Crystal & Symmetry & System & Theory & Remark & Result \\
\hline
CaGa$_3$Al & No. 107 & Cd atom occupying an Al lattice site, 1 out of 9 & r2SCAN meta-GGA & - & lattice constant a 4.335 Å; lattice parameter c 10.80 Å; avg. dopant–NN distance (5 neighbors) 2.668 Å; volume change per atom 0.508 % \\
VPt$_5$Ni$_6$ & No. 71 & (001) face, t$_{film}$ = 11.3 Å & r2SCAN meta-GGA & - & calculated E$_{gap}$ 0.00 eV \\
Mg$_5$Zr$_4$ & - & (101) film, ~8 Å thick ({103} of the parent tetragonal lattice), outermost Mg replaced by In & r2SCAN meta-GGA & - & density of states within about 0.2 eV of the Fermi energy 0.760 states/eV per atom \\
Ti2Al5 & P-1 & neutral Al vacancy (site 1 of 3), 28-atom cell & r2SCAN meta-GGA & - & density of states within about 0.4 eV of the Fermi energy 0.610 states/eV per atom \\
La$_4$InCl$_5$ & No. 2 & - & HSE06 hybrid DFT & - & density of states within about 0.4 eV of the Fermi energy 0.373 states/eV per atom \\
RbCrSe$_2$ & No. 164 & (11-20) face, t$_{film}$ = 7.6 Å & HSE06 hybrid DFT & - & highest spin moment of any atom 3.284 μ_B \\
Sc4ZrRu5 & P4/mmm & (110) surface, 9.0 Å film & PET-OMAD-S (machine-learned potential) & - & E$_{surf}$ 2.09 J m-2 \\
HfTaNb$_2$C$_4$ & No. 160 & - & HSEsol & - & density of states within about 0.4 eV of the Fermi energy 0.257 states/eV per atom \\
SrMg$_2$Zn$_2$In$_2$ & No. 166 & (11-20) face, t$_{film}$ = 11.5 Å & HSE06 hybrid DFT & doubtful & density of states within about 0.2 eV of the Fermi energy 0.368 states/eV per atom \\
Ta$_3$W$_3$Mo$_2$ & No. 38 & Nb atom occupying a Ta lattice site (next to 2 Mo, 2 Ta and 4 W), 1 out of 12 & r2SCAN meta-GGA & - & density of states within about 0.4 eV of the Fermi energy 0.568 states/eV per atom \\
Pd2Au6Al & - & (100) film, about 14 Å thick (on the ordered crystal's own axes) & AM05 & - & density of states within about 0.2 eV of the Fermi energy 0.327 states/eV per atom \\
titanite-type CaGe$_2$O$_5$ & No. 15 & K atom occupying a Ca lattice site, 1 out of 4 & r2SCAN+D3(BJ)-ATM & doubtful & calculated largest spacing between adjacent energy levels near the Fermi level 2.686 eV \\
FrInO$_2$ & No. 122 & (110) face, t$_{film}$ = 11.2 Å & HISS & - & calculated minimum direct band gap 3.490 eV \\
Sn3Si13 & Pm & Bi substituting for Sn (site 2 of 3), 1 in 6 & HSE06 hybrid DFT & - & calculated E$_{gap}$ (HOMO-LUMO) 0.000 eV \\
TiSnPt2Se8 & P-1 & Sb substituting for Se (site 4 of 4), 1 in 16 & optB88-vdW & - & density of states within about 0.4 eV of the Fermi energy 0.320 states/eV per atom \\
Ge$_3$N$_4$ & No. 159 & vanadium atom occupying a Ge lattice site (site 2 of 2), 1 out of 12 & HSE06 hybrid DFT & - & calculated E$_{gap}$ (HOMO-LUMO) 2.296 eV; total magnetization of the cell 1 μ_B; highest spin moment of any atom 0.819 μ_B \\
NbBr$_2$I$_2$ & No. 71 & Se atom occupying a Br lattice site, 1 out of 12 & r2SCAN+D3(BJ) & - & lattice constant a 7.690 Å; lattice constant b 8.599 Å; lattice parameter c 9.943 Å; average distance from the dopant atom to the nearest neighboring atom 2.294 Å; volume change per atom 0.066 % \\
CaAs$_2$ & No. 62 & (010) face, t$_{film}$ = 5.7 Å & PET-OMAD-S (machine-learned potential) & - & E$_{surf}$ 0.80 J m-2 \\
TiMo3Se7Te & P1 & - & optB88-vdW & - & density of states within about 0.4 eV of the Fermi energy 0.415 states/eV per atom \\
Sc$_3$ZnO & No. 176 & F atom occupying an O lattice site, 1 out of 6 & SOGGA11 & doubtful: it includes the strain energy of another functional's geometry & substitution energy E$_{sub}$ 1.82 eV \\
ordered V$_2$In$_{0.5}$Al$_{0.5}$C & No. 187 & Si atom occupying an In lattice site, 1 out of 4 & MS-PBEl & - & density of states within about 0.4 eV of the Fermi energy 0.594 states/eV per atom \\
Zn3Se2Te & C222 & neutral H interstitial, 24-atom cell & HSE06 hybrid DFT & doubtful: a missing or small moment may come from starting with too little spin, or none & calculated largest spacing between adjacent energy levels near the Fermi level 1.791 eV; calculated E$_{gap}$ (HOMO-LUMO) 0.000 eV \\
LaCu$_2$P$_2$ & No. 129 & (100) face, t$_{film}$ = 4.2 Å & HSE06 hybrid DFT & - & calculated E$_{gap}$ 0.00 eV \\
Yb2InGe2 & P4/mbm & Al substituting for In, 1 in 6 & HSE06 hybrid DFT & doubtful: it includes the strain energy of another functional's geometry & substitution energy E$_{sub}$ 0.18 eV \\
Hf$_2$GaN & No. 194 & (10-10) face, t$_{film}$ = 5.5 Å & HSE06 hybrid DFT & - & density of states within about 0.2 eV of the Fermi energy 0.232 states/eV per atom \\
Cs$_2$NaUCl$_6$ & No. 225 & Br atom occupying a Cl lattice site, 1 out of 18 & PBEsol+SOC & doubtful: the moment doesn't fit the electron count, so bands are partly filled on this k-mesh & total magnetization of the cell 7.769 μ_B; highest spin moment of any atom 2.473 μ_B; magnitude of the largest atomic orbital magnetic moment 4.392 μ_B \\
SiS$_2$ & No. 14 & Pd atom occupying a Si lattice site, 1 out of 12 & rVV10 & - & substitution energy E$_{sub}$ 3.06 eV \\
Sr$_3$As$_2$ & No. 71 & - & DFT-LDA & without LO-TO splitting & highest Γ-point phonon frequency 169 cm^-1 \\
LaInAl & No. 157 & neutral In monovacancy, supercell size: 27 atoms & HISS & - & density of states within about 0.4 eV of the Fermi energy 0.472 states/eV per atom \\
CaMg2Au2 & P4/mmm & neutral Au-on-Ca antisite, 30-atom cell, from the pure elements & r2SCAN+SOC & doubtful: it includes the strain energy of another functional's geometry & defect formation energy 2.79 eV \\
WMo$_2$S$_5$Te & No. 8 & sheet, 3-layer-thick film & vdW-DF-cx & doubtful & IP 3.76 eV \\
MnPd3 & P63/mmc & neutral Pd vacancy, 24-atom cell, Mn-rich & r2SCAN meta-GGA & - & defect formation energy 0.90 eV \\